Computed values

Task: estimate the OFR2 result for Al5Cu2Ni2Rh [P4mm] ((001) biaxial strain, ε = -1%).
Answer: calculated energy band gap 0.00 eV

Task: estimate the rMS-RPBEl result for AlMn3Cr2 [P4/mmm] (5 GPa).
Answer: cell volume per atom 11.0 Å3/atom

Q: What does SevenNet-0 (machine-learned potential) give for RbLi2InF6 [R-3] (remark: without LO-TO splitting)?
A: The top zone-centre optical mode is 442 cm-1.

Q: What does HSE give for RbLuO2 [R-3m]?
A: The calculated minimum direct band gap is 2.128 eV.

Task: estimate the LDA result for In5Ag [I4/mcm] (remark: doubtful: it includes the strain energy of another functional's geometry).
Answer: E_form 0.01 eV atom⁻¹

Q: What does HSE give for Pb2CuBa [Cmcm]?
A: The DOS near EF (about ±0.2 eV) is 0.373 states/eV per atom.

Task: estimate the WC result for BiMnKCl6 [P312] (ferromagnetic configuration).
Answer: total magnetic moment per atom 0.56 μB/atom

Task: estimate the GGA-PBEsol result for TaSr2NO3 [Immm] (2 GPa).
Answer: calculated energy band gap 0.54 eV

Task: estimate the TM result for WY2 [I4/mmm] (4 GPa).
Answer: cell volume per atom 24.2 Å3/atom

Task: estimate the r²SCAN result for Al4IrRh3 [P4/mmm] ((110) biaxial strain, ε = -1%).
Answer: cell volume per atom 13.1 Å3/atom

Q: What does HSE give for Bi2O2S [Pnnm]?
A: The maximum first-shell O–neighbour separation r_max is 2.432 Å.

Q: What does MACE-MPA-0 (machine-learned potential) give for Al3Fe2Mn [Cmmm] (4 GPa)?
A: The cell volume per atom is 11.8 Å3/atom.

Task: estimate the r²SCAN result for CdZnAu2Mg4Ba2 [P4mm].
Answer: unit cell dimension a 4.556 Å, c 25.42 Å, volumetric mass density 5.941 g/cc and mean nearest-neighbour (NN) spacing 2.958 Å

Task: estimate the GGA-PBEsol result for InHg2AuS4 [Pmn2_1].
Answer: cell volume per atom 24.5 Å3/atom

Task: estimate the mBEEF result for Mg6GaAl [P4/mmm].
Answer: DOS near EF (about ±0.2 eV) 0.376 states/eV per atom

Q: What does r²SCAN give for AgAlSe2O8 [C2/m] (at 4 GPa)?
A: The electron effective mass is 0.46 m_0.

Q: What does GGA-PBEsol give for V12Sn2SiGe [Fm-3]?
A: The DOS near EF (about ±0.4 eV) is 1.240 states/eV per atom.

Q: What does PBEsol+DMFT give for Li2NbVS4 [P-6m2]?
A: The largest local d moment surviving at long times in the paramagnet is 0.097 μB and the largest instantaneous d-shell moment m_inst is 1.833 μB.

Task: estimate the HSE result for GaIn4Sb2As3 [Cm] ((100) biaxial strain, ε = -0.5%).
Answer: calculated energy band gap 0.21 eV

Q: What does GGA-PBEsol give for In8P3Sb5 [Cm] (42% unlike-species pairs, Cm ordering)?
A: The cell volume per atom is 30.9 Å3/atom.

Q: What does HSE give for SnAl2Se [I-42d] (4 GPa)?
A: The unit cell dimension a is 5.834 Å, the c is 11.81 Å, the volumetric mass density is 4.157 g/cc, the mean nearest-neighbour (NN) spacing is 2.517 Å and the average of the 4 shortest interatomic distances from the Sn site is 2.577 Å.

Task: estimate the RPA@r2SCAN result for Ga2InSc2N5 [P1] (remark: doubtful: it includes the strain energy of another functional's geometry).
Answer: energy relative to the C2/m ordering 1.736 meV atom⁻¹

Task: estimate the GGA-PBEsol result for SnGe5 [P21/m].
Answer: cell volume per atom 24.7 Å3/atom

Q: What does SevenNet-l3i5 (machine-learned potential) give for Sn4NiPd [P4/mmm] (+2.25% uniaxial strain parallel to [001])?
A: The strain energy is 2.151 meV atom⁻¹ and the longitudinal stress in uniaxial tension (+) or compression (−) is 1.378 GPa.